Simulation summary

r2SCAN+rVV10 gives a ferroelectric Pca2_1 Hf0.5Zr0.5O2(001) film sandwiched between W(110) electrodes under short-circuit conditions (8 cation planes thick, ordered alloy, bcc W strained to fit the film, abrupt single-domain model, polarization counted from cubic fluorite, with Pt in place of the metal of the electrode's first plane at its top interface, polarized away from the top interface, planes counted from the interface that the polarization points away from) (remark: not checked against measurements; an electrode reconstructed) an out-of-plane polar cation-anion offset in cation plane 2 of 0.27 Å, an out-of-plane polar cation-anion offset in cation plane 3 of 0.28 Å, an out-of-plane polar cation-anion offset in cation plane 4 of 0.28 Å, an out-of-plane polar cation-anion offset in cation plane 5 of 0.28 Å, an out-of-plane polar cation-anion offset in cation plane 6 of 0.29 Å and an out-of-plane polar cation-anion offset in cation plane 7 of 0.29 Å.